Computed values

With r²SCAN-D4//ωB97X-D3(BJ), we obtain for the dissociative (e,2e) reaction of gas-phase TaFCl3 leading to neutral TaFCl2 and the Cl⁺ ion (remark: not checked against measurements; a ground state's spin is unsure) an Eth (thermochemical, 0 K) of 17.42 eV. Calculations on the dissociative (e,2e) reaction of gas-phase ReH4 leading to neutral ReH3 and the H⁺ ion with r²SCAN-D4//ωB97X-D3(BJ) (remark: not checked against measurements; a ground state's spin is unsure) yield an Eth (thermochemical, 0 K) of 16.46 eV. With PBE0-D3(BJ)//ωB97X-D3(BJ), we obtain for the gas-phase dissociative ionization e⁻ + CuCp(PMe3) → CuCp⁺ + PMe3 + 2 e⁻ (remark: not checked against measurements) an Eth (thermochemical, 0 K) of 9.74 eV. Calculations on the gas-phase dissociative electron attachment e⁻ + tBuSH → (CH3)2CSH + CH3⁻ (parent molecule: tert-butanethiol) with ωB97M-V//ωB97X-D3(BJ) (remark: not checked against measurements) yield an Eth (thermochemical, 0 K) of 3.45 eV. Calculations on the gas-phase dissociative electron attachment e⁻ + SiH3Me → SiH2Me⁻ + H with r²SCAN-D4//ωB97X-D3(BJ) (remark: not checked against measurements) yield an Eth (thermochemical, 0 K) of 2.77 eV. Calculations on the gas-phase dissociative electron attachment e⁻ + TeCl(NHMe) → TeCl + NHMe⁻ with ωB97M-V//ωB97X-D3(BJ) (remark: not checked against measurements) yield an Eth (thermochemical, 0 K) of 1.75 eV. With ωB97M-V//ωB97X-D3(BJ), we obtain for TaCl2⁻ formation through loss of neutral NH2 in DEA to gaseous TaCl2(NH2) (remark: not checked against measurements; a ground state's spin is unsure; spin-contaminated) an Eth (thermochemical, 0 K) of 2.87 eV. Calculations on the gas-phase dissociative electron attachment e⁻ + GeMe2I2 → GeMe2I⁻ + I with ωB97M-V//ωB97X-D3(BJ) (remark: not checked against measurements) yield an Eth (thermochemical, 0 K) of 0.56 eV. Calculations on the gas-phase ion-pair formation e⁻ + GaMe2(CH2Ph) → GaMe2⁺ + CH2Ph⁻ + e⁻ with B2GP-PLYP-D3(BJ)//ωB97X-D3(BJ) (remark: not checked against measurements) yield an Eth (thermochemical, 0 K) of 7.80 eV. With r²SCAN-D4//ωB97X-D3(BJ), we obtain for the gas-phase ion-pair formation e⁻ + PCl2(NHMe) → PCl(NHMe)⁺ + Cl⁻ + e⁻ (remark: not checked against measurements) an Eth (thermochemical, 0 K) of 6.84 eV. Calculations on the gas-phase dissociative ionization e⁻ + Si(OMe)3(StBu) → Si(OMe)2(StBu) + OCH3⁺ (rearranged) + 2 e⁻ with ωB97M-V//ωB97X-D3(BJ) (remark: not checked against measurements) yield an Eth (thermochemical, 0 K) of 12.39 eV. With ωB97M-V//ωB97X-D3(BJ), we obtain for the Cl-loss channel forming CF⁻ in DEA to gaseous CFCl (remark: not checked against measurements) an Eth (thermochemical, 0 K) of 3.01 eV. With r²SCAN-D4//ωB97X-D3(BJ), we obtain for the gas-phase dissociative electron attachment e⁻ + Co(CO)(NO)(CNMe) → Co(CO)(CNMe)⁻ + NO (CNMe: methyl isocyanide) (remark: not checked against measurements; a ground state's spin is unsure) an Eth (thermochemical, 0 K) of 1.55 eV. With ωB97M-V//ωB97X-D3(BJ), we obtain for the Cl-loss channel forming IrCl(NH2)⁻ in DEA to gaseous IrCl2(NH2) (remark: not checked against measurements) an Eth (thermochemical, 0 K) of 0.81 eV. Calculations on the gas-phase dissociative electron attachment e⁻ + Mo(PhEt)(CO) → Mo(PhEt)⁻ + CO (PhEt: ethylbenzene) with PBE0-D3(BJ)//ωB97X-D3(BJ) (remark: not checked against measurements) yield an Eth (thermochemical, 0 K) of 1.68 eV. With PBE0-D3(BJ)//ωB97X-D3(BJ), we obtain for the gas-phase dissociative electron attachment e⁻ + Ru(EtCp)Me(CO) → Ru(EtCp)(CO) + CH3⁻ (remark: not checked against measurements) an Eth (thermochemical, 0 K) of 2.54 eV.